Calculated properties

crystal & symmetry & system & theory & result \\
\hline
TaNbCN & Cm & -3.6% uniaxial strain along [010] & GGA-PBEsol & maximum distance from C to its first-shell neighbors 2.247 Å; mean transverse strain ε$_{trans}$ 0.920 % \\
Se4 Sn1 W1 & P2/m & under 4 GPa pressure & vdW-DF-C09 & calculated E$_g$ 0.0 eV \\